Within optB88-vdW, an atomically thin sheet of orthorhombic C (Fmmm) (2L) is found to have a cleavage energy of 0.47 J/m2.
Within PET-OMat-S (machine-learned potential), tetragonal Ti4CS (I-4m2) is found to have an elastic constant C44 of 31.62 GPa, a Poisson's ratio (Hill average) of 0.334, a longitudinal speed of sound in a polycrystal of 6.589 km/s, a transverse speed of sound in a polycrystal of 3.290 km/s and an elastic Debye temperature of 441.9 K.
Within PBE, a (11-20)-oriented rhombohedral InGaNAs surface (R3m) (3.7 Å thick film) is found to have an electron affinity of 3.95 eV.
Within PBE, a Sn_{Ge} center in rhombohedral In4SiGe3O14 (R-3m) (1 of 6 replaced) is found to have a lattice constant a of 7.063 Å, a lattice constant c of 16.88 Å, a mean distance from the doped site to its 6 nearest neighbours of 2.075 Å and a change in volume per atom of 2.213 %.
Within r2SCAN, a Ga_{Sn} center (site 3 of 4) in trigonal SnGe (P3m1) (1 of 16 replaced) is found to have a lattice constant a of 4.284 Å, a lattice constant c of 14.29 Å, a mean distance from the doped site to its 4 nearest neighbours of 2.534 Å and a change in volume per atom of -1.773 %.
a (100)-oriented tetragonal RuAl2 surface (I4/mmm) (12.5 Å thick film) was studied in RPBE (remark: doubtful: it includes the strain energy of another functional's geometry), where its surface energy equals 2.43 J/m2.
Within HSE06+D3(BJ), the (001) surface of rock-salt ScN (Fm-3m) (4.5 Å film) is found to have a calculated band gap of 1.54 eV. Experimentally, bulk ScN (Fm-3m) has a band gap of 0.9 eV.
Within HSEsol, a P_{O} center (4-fold site) in orthorhombic HfTiZr2O8 (Fmm2) (1 of 16 replaced) is found to have a calculated widest gap near the Fermi level of 1.251 eV, a calculated gap between filled and empty levels of 0.873 eV, a net spin moment of the cell of 1 μB and a largest spin moment on one atom of 0.321 μB.
Within PBE, an As_{Se} center in tetragonal SrAgSeF (P4/nmm) (x_As = 12.5%) is found to have a calculated widest gap near the Fermi level of 0.762 eV and a calculated gap between filled and empty levels of 0.000 eV.
Within PET-OMAD-S (machine-learned potential), a V_{P} (q = 0) center (site 6 of 6) in monoclinic TaNbP2 (Cm) (36-atom supercell, referenced to the pure elements) is found to have a formation energy of 4.23 eV.
Within GFN1-xTB (tight binding), monoclinic InGaN2 (Cm) is found to have a shear modulus (Hill average) of 37.92 GPa, a Young's modulus (Hill average) of 99.30 GPa, a Poisson's ratio (Hill average) of 0.309, a Vickers hardness (empirical estimate) of 5.726 GPa, a longitudinal speed of sound in a polycrystal of 4.820 km/s and a transverse speed of sound in a polycrystal of 2.533 km/s.
A Li_{i} (q = 0) center in rhombohedral GaAl3O6 (R3) (40-atom host supercell) was studied in PBEsol, where its largest shift of a host atom equals 0.293 Å.
YScTa2O8 (P2) was studied in SevenNet-l3i5 (machine-learned potential), where its shear modulus (Hill average) equals 54.52 GPa, its Young's modulus (Hill average) equals 145.2 GPa and its Poisson's ratio (Hill average) equals 0.332.
corundum-type In2O3 (R-3c) was studied in r2SCAN, where its calculated band gap equals 1.78 eV. In experiments on it, the optical gap is 3.7 eV (corundum (α)).
Within PBE+U, cubic Pb2TiSnO6 (Fm-3m) is found to have an electron effective mass of 0.31 m_e.
Within PBE, Au substituting for Mg in spinel MgRh2O4 (Fd-3m) (1 in 8) is found to have a largest spin moment on one atom of 0.069 μB.
Within LDA, a Ti_{Zr} center in hexagonal ZrCl3 (P63/mcm) (x_Ti = 16.7%) (remark: doubtful) is found to have a density of states within about 0.4 eV of the Fermi level of 0.302 states/eV per atom, a net spin moment of the cell of 0.537 μB and a largest spin moment on one atom of 0.413 μB.
Within PBEsol, a (11-20)-oriented trigonal TiSiC2 surface (P3m1) (8.1 Å thick film) is found to have an electron affinity of 3.40 eV.
A Ga_{i} (q = 0) center in rhombohedral YIn2GaO6 (R3) (40-atom supercell, referenced to the pure elements) was studied in r2SCAN (remark: doubtful: it includes the strain energy of another functional's geometry), where its formation energy equals 3.55 eV.
Within PBE, a (0001)-oriented hcp Pb surface (P63/mmc) (14.9 Å thick film) is found to have a surface energy of 0.33 J/m2. In the lab, Pb (fcc, Fm-3m) shows a mean surface energy of 0.56 J/m².
Within LDA, a V_{As} (q = 0) center (site 2 of 2) in monoclinic Al4SbPAs2 (Pm) (32-atom host supercell) (remark: doubtful: the moment doesn't fit the electron count, so bands are partly filled on this k-mesh) is found to have a net spin moment of the cell of 0.545 μB and a largest spin moment on one atom of 0.044 μB.
Within PBE, the (001) surface of FeCoNi (P2/m) (12.2 Å film) is found to have a work function of 4.97 eV.
Within PET-OMat-S+D3(BJ) (machine-learned potential), monoclinic Mg2SnBr6 (C2/m) is found to have a lowest optical phonon at the zone centre (negative if imaginary) of 38.84 cm⁻¹.
The (11-20) surface of Ga3Al2As3Sb2 (R3m) (4.1 Å film) was studied in PBEsol, where its mean distance to the nearest neighbour equals 2.451 Å, its distance between the film's outermost nuclei equals 2.992 Å and its shortest distance between two atoms equals 2.401 Å.
a (010)-oriented orthorhombic Ta3CN2 surface (Amm2) (18.3 Å thick film) was studied in PBE, where its work function equals 4.09 eV.
Within r2SCAN, a (110)-oriented zincblende HgSe surface (F-43m) (10.9 Å thick film) is found to have an ionization potential of 5.48 eV. In experiments on HgSe (F-43m), the ionisation energy is 5.8 eV (photoelectric threshold).
The (0001) surface of C40 TaSi2 (P6222) (6.6 Å film) was studied in vdW-DF-cx, where its work function equals 4.36 eV. When TaSi2 (P6222) is measured, the work function is 4.71 eV (298 K).
a (0001)-oriented trigonal Cu2HfP2 surface (P-3m1) (6.1 Å thick film) was studied in r2SCAN (remark: doubtful: it includes the strain energy of another functional's geometry), where its surface energy equals 0.73 J/m2.
Within PBEsol, Li2Ga2Te3Se (Fmm2) (remark: doubtful) is found to have a hole mass (harmonic mean over directions) of 0.663 m_e.
An atomically thin sheet of hexagonal GaTe (1-layer) was studied in PBE+D4, where its electron affinity equals 3.79 eV.
Within PET-OMat-S (machine-learned potential), hexagonal MgMn6Sn3Ge3 (P-6m2) is found to have a volume of 16.1 Å³/atom.
A neutral As vacancy (next to 1 As, 2 Os and 1 Ru) in OsRuAs4 (P2/m) (24-atom cell, from the pure elements) was studied in SevenNet-0 (machine-learned potential), where its formation energy equals 1.88 eV.